Computed values

| crystal | symmetry | case | functional | remark | result |
|---|---|---|---|---|---|
| D019 WIr3 | P6_3/mmc, hexagonal | molybdenum replacing tungsten (Mo(W)), 1 out of 6 | GGA-PBEsol | - | density of states N(E) averaged over approximately EF ± 0.4 eV 0.564 states/eV per atom |
| Sr2HfNbO6 | P4/mmm, tetragonal | - | MACE-MPA-0 (machine-learned potential) | - | volume 13.9 A^3/atom |
| GST124 | R3m, rhombohedral | 2D sheet, 1L nanosheet | rev-vdW-DF2 | - | nearest-neighbor distance averaged over all atoms 2.981 Å; vertical distance between the top and bottom atoms 11.15 Å; lattice constant a 4.238 Å |
| Cd2Zn3O5 | Cm, monoclinic | chlorine replacing oxygen (Cl(O)) (site 2 of 5), 1 out of 15 | GGA-PBE | - | ΔE_sub 1.09 eV |
| Ti2GaAl(110) | Pmmm, orthorhombic | 6.9-Å-thick slab | RPBE | doubtful: it includes the strain energy of another functional's geometry | surface energy γ 1.46 J m-2 |
| HfNb2VC4 | R3m, rhombohedral | neutral niobium vacancy (Vac(Nb)) (site 1 of 2), 32-atom supercell, referenced to the pure elements | PET-OMat-S (machine-learned potential) | - | E_form 4.66 eV |
| Ca2HfZrS6 | R3 | P substituting for S (site 2 of 2), 1 in 18 | MACE-MPA-0 (machine-learned potential) | - | ΔE_sub 2.09 eV |
| B6N3As2P(10-10) | P31m, trigonal | 13.4-Å-thick slab | GGA-PBEsol | doubtful: it includes the strain energy of another functional's geometry | surface energy γ -0.85 J m-2 |
| bismuth triselenide(010) | Pnma, orthorhombic | 6.2-Å-thick slab | GGA-PBEsol | - | conduction band minimum below the vacuum level 3.86 eV |
| zinc-blende cadmium(II) sulfide(110) | F-43m, cubic | 18.7-Å-thick slab | Stillinger-Weber (force field) | - | surface energy γ 0.92 J m-2 |
| GaAlNAs | R3m | (11-20) surface, 3.5 Å film | GGA-PBE | - | conduction band minimum below the vacuum level 3.28 eV |
| boron nitride | P-6m2, hexagonal | 2D sheet, 2 monolayers | r²SCAN | doubtful | valence band maximum below the vacuum level 6.11 eV |
| hafnium orthosilicate | C2, monoclinic | - | GGA-PBE | - | average distance from Hf to its 4 nearest neighbors 1.945 Å |
| HfTi2C3(10-10) | P-3m1, trigonal | 5.5-Å-thick slab | revPBE | - | WF 3.70 eV |
| PbTiSe3 | R3m, rhombohedral | niobium replacing titanium (Nb(Ti)), 14.3% Nb doping | rev-vdW-DF2 | - | density of states N(E) averaged over approximately EF ± 0.4 eV 0.475 states/eV per atom |
| CdZn3S3Se | P3m1, trigonal | aluminum replacing zinc (Al(Zn)) (next to 4 S), +3% biaxial strain in the (0001) plane (indexed on the ordered cell), 1 in 12 | GGA-PBE | - | computed widest gap in the density of states around EF 1.333 eV; computed E_gap (HOMO-LUMO) 0.000 eV |
| GaTeCl | Pnnm, orthorhombic | 2D sheet, 2 monolayers | PBE0@PBE | - | computed Eg^dir 3.763 eV |
| InAl2AsSb2 | P3m1 | (11-20) surface, 4.4 Å film | LDA | - | valence band maximum below the vacuum level 5.25 eV |
| In2Al2N3P | Cm, monoclinic | - | GGA-PBE | - | computed E_gap (HOMO-LUMO) 0.000 eV |
| InGaS2 | P3m1, trigonal | 2D sheet, 1L nanosheet | r²SCAN+D3(BJ) | - | computed energy band gap 2.45 eV |
| Mg3Zn3GaAl3O12 | Cm, monoclinic | - | GGA-PBE | - | average distance from Zn to its 4 nearest neighbors 1.976 Å; average distance from Mg to its 4 nearest neighbors 1.963 Å |
| NaCaLaI6 | P312 | (11-20) surface, 11.9 Å film | GGA-PBE | - | valence band maximum below the vacuum level 6.39 eV |
| In4AlAs2P2Sb | C2, monoclinic | - | PBEsol+D3 | - | formation energy -0.22 eV per atom |
| tantalum phosphide(11-20) | P-6m2, hexagonal | 8.2-Å-thick slab | WC | doubtful | density of states N(E) averaged over approximately EF ± 0.2 eV 0.465 states/eV per atom |